| Formula | Space group | Case | Functional | Remark | Result |
|---|---|---|---|---|---|
| Sc3Pd2Ni | P4/mmm | -2% uniaxial strain along [110] | OFR2 | - | near-Fermi-level density of states (DOS, window half-width ≈ 0.2 eV) 0.605 states/eV per atom; uniaxial stress (tension positive) -2.453 GPa |
| Sc3VO4Br4 | Fmm2 | at 6 GPa | HSE06+D3(BJ) | without LO-TO splitting | ω$_{max}$(Γ) 721 cm⁻¹ |
| K$_3$VO$_4$ (potassium orthovanadate) | I$\bar{4}$2m | -2% isotropic strain within the (001) plane | r2SCAN | - | out-of-plane strain ε$_⊥$ for the (001) orientation 2.853 % |
| ordered Hg$_{0.2}$Zn$_{0.8}$Te | I$\bar{4}$m2 | 4 GPa | PBEsol | - | minimum optical phonon frequency ω$_{min}$ at the Γ point (imaginary modes negative) 17.01 cm⁻¹ |
| RuCoNiAl$_3$ | P4mm | +2% isotropic strain within the (001) plane | r2SCAN | - | lattice constant a 2.987 Å; unit-cell parameter c 8.396 Å; ρ$_{calc}$ 6.642 g/cm³; mean nearest-neighbor separation 2.519 Å; minimum first-shell distance around Al 2.489 Å; maximum first-shell Al–neighbour separation r$_{max}$ 2.987 Å |
| Hf2ZrS2Te2Se2 | C2/m | - | rVV10 | - | enthalpy of formation -1.25 eV atom⁻¹ |
| Ti$_3$Cu$_4$Sn$_2$ | P$\bar{6}$2m | - | PBEsol | - | near-Fermi-level density of states (DOS, window half-width ≈ 0.2 eV) 0.572 states/eV per atom; G$_{Hill}$ 60.43 GPa; Hill Young's modulus E$_H$ 157.3 GPa; C$_{11}$ 204.8 GPa; C$_{12}$ 95.16 GPa; C$_{13}$ 100.0 GPa |
| ordered In$_{0.2}$Ga$_{0.8}$P | R3m | - | PBEsol | without LO-TO splitting | ω$_{max}$(Γ) 382 cm⁻¹ |
| moganite (silica) | C2/c | +1% isotropic strain within the (010) plane | MACE-MPA-0 (machine-learned potential) | - | E$_{strain}$ 0.924 meV per atom; ⟨σ$_∥$⟩ (tension positive) 1.222 GPa |
| ordered Mg$_{0.2}$Hg$_{0.8}$O | I4/m | - | SevenNet-l3i5 (machine-learned potential) | - | minimum optical phonon frequency ω$_{min}$ at the Γ point (imaginary modes negative) 49.83 cm⁻¹ |
| K$_2$ScTlI$_6$ | R3 | - | PBEsol | - | minimum optical phonon frequency ω$_{min}$ at the Γ point (imaginary modes negative) 27.84 cm⁻¹; mean electronic dielectric constant ε$_∞$ 4.375; direction-averaged n(0) 2.092 |
| BaZrCo2 | P4/mmm | - | r2SCAN | - | enthalpy of formation 0.19 eV atom⁻¹ |